Calculations on YCoGa in No. 62 with r²SCAN yield a formation energy from the elements of -0.46 eV/atom.